HSE06 hybrid DFT gives Cs₂Cu₂Cl₂IBr (Amm2) a calculated band gap of 3.38 eV. HSE06 hybrid DFT gives GeSiC (Imm2) (under uniaxial strain of +3% in the [100] direction, other dimensions fixed) (remark: doubtful) a calculated band gap of 0.44 eV. HSE06 hybrid DFT predicts that TiSi₃C₄ (P3m1) (+0.8% [1-100] uniaxial strain) has a calculated band gap of 1.68 eV. r2SCAN meta-GGA predicts that In4GaAs4Sb (I-4m2) (+1.5% biaxial strain in the (001) plane) has a calculated band gap of 0.00 eV.